Simulation summary

Compound & Symmetry & Functional & Volume [Å³/atom] \\
\hline
LaRuGa & C2/m, no. 12 & r2SCAN meta-GGA & 21.8 \\